Computed values

Q: What does AM05 give for RuNiSi2(110) [No. 123] (4.1 Å film)?
A: The electronic density of states near the Fermi level (within about 0.2 eV) is 0.443 states/eV per atom.

Task: estimate the optB88-vdW result for the (11-20) surface of Nb2CN [P-6m2] (7.4 Å film).
Answer: electronic density of states near the Fermi level (within about 0.2 eV) 0.717 states/eV per atom

Task: estimate the DFT-PBE result for ordered Zr0.5Ti0.5Si [No. 31].
Answer: electronic density of states near the Fermi level (within about 0.2 eV) 0.302 states/eV per atom

Q: What does DFT-PBEsol give for Li2AgCd(100) [No. 216] (9.2 Å film) (remark: doubtful)?
A: The electronic density of states near the Fermi level (within about 0.2 eV) is 0.535 states/eV per atom.

Task: estimate the DFT-PBE result for MoPt2(001) [No. 71] (8.4 Å film).
Answer: electronic density of states near the Fermi level (within about 0.2 eV) 0.944 states/eV per atom

Q: What does DFT-PBEsol give for Al2Ru(110) [No. 225] (4.1 Å film)?
A: The electronic density of states near the Fermi level (within about 0.2 eV) is 0.438 states/eV per atom.

Q: What does DFT (LDA) give for CoNiGeSi3 [R3m]?
A: The electronic density of states near the Fermi level (within about 0.2 eV) is 0.203 states/eV per atom.

Task: estimate the DFT-PBE result for a (11-20) thin film of ordered Hf0.5Zr0.5 (about 10 Å thick, with Li for the outermost Hf).
Answer: electronic density of states near the Fermi level (within about 0.2 eV) 1.131 states/eV per atom

Q: What does optB88-vdW give for WC-type niobium nitride(11-20) (10.3 Å film)?
A: The electronic density of states near the Fermi level (within about 0.2 eV) is 0.472 states/eV per atom.

Q: What does PW91 give for ordered Hf0.5Ti0.5Si(010) [No. 11] (9.2 Å film)?
A: The electronic density of states near the Fermi level (within about 0.2 eV) is 0.476 states/eV per atom.

Task: estimate the DFT-PBE result for IrCoSi2 [Pmc21].
Answer: electronic density of states near the Fermi level (within about 0.2 eV) 0.337 states/eV per atom

Q: What does DFT-PBE give for GdFe2Sb2 [No. 139]?
A: The electronic density of states near the Fermi level (within about 0.2 eV) is 0.768 states/eV per atom, the degree of spin polarisation around EF is -51.55 % and the largest local spin magnetic moment μ_spin is 6.847 μ_B.

Q: What does DFT-r2SCAN give for CoCuAl2(110) [No. 123] (6.1 Å film)?
A: The electronic density of states near the Fermi level (within about 0.2 eV) is 0.397 states/eV per atom and the degree of spin polarisation around EF is 2.08 %.

Q: What does AM05 give for hcp ruthenium(10-10) [No. 194] (4.6 Å film)?
A: The electronic density of states near the Fermi level (within about 0.2 eV) is 1.419 states/eV per atom.

Q: What does DFT-PBE give for the (110) surface of MnPtSb [F-43m] (11.0 Å film)?
A: The electronic density of states near the Fermi level (within about 0.2 eV) is 0.410 states/eV per atom, the degree of spin polarisation around EF is 41.01 % and the largest local spin magnetic moment μ_spin is 3.970 μ_B.

Task: estimate the DFT-PBEsol result for Hf4Al2CN(11-20) [No. 164] (4.8 Å film).
Answer: electronic density of states near the Fermi level (within about 0.2 eV) 0.711 states/eV per atom

Q: What does DFT (LDA) give for ordered W0.6Mo0.4(100) [No. 12] (12.8 Å film)?
A: The electronic density of states near the Fermi level (within about 0.2 eV) is 0.733 states/eV per atom.

Task: estimate the DFT-PBE result for Sc2Ni2In [P4/mbm] (remark: doubtful).
Answer: electronic density of states near the Fermi level (within about 0.2 eV) 0.620 states/eV per atom

Q: What does DFT-PBEsol give for KMo2AgC2(11-20) [No. 187] (6.2 Å film) (remark: doubtful)?
A: The electronic density of states near the Fermi level (within about 0.2 eV) is 0.346 states/eV per atom.

Q: What does DFT-PBEsol give for the (100) surface of TiGeSi [C2/c] (8.5 Å film)?
A: The electronic density of states near the Fermi level (within about 0.2 eV) is 0.495 states/eV per atom.

Q: What does DFT (LDA) give for a (001) thin film of TaAl12 (about 8 Å thick) (remark: doubtful)?
A: The electronic density of states near the Fermi level (within about 0.2 eV) is 0.403 states/eV per atom.

Task: estimate the DFT-PBEsol result for GST124 (GeSb2Te4) [No. 166] (remark: doubtful).
Answer: electronic density of states near the Fermi level (within about 0.2 eV) 0.320 states/eV per atom

Task: estimate the DFT-r2SCAN result for the (10-10) surface of beta-Nb2N [P-31m] (4.6 Å film).
Answer: electronic density of states near the Fermi level (within about 0.2 eV) 0.676 states/eV per atom

Task: estimate the rev-vdW-DF2 result for ordered W0.25Mo0.75C(100) [No. 44] (7.2 Å film) (remark: doubtful).
Answer: electronic density of states near the Fermi level (within about 0.2 eV) 0.412 states/eV per atom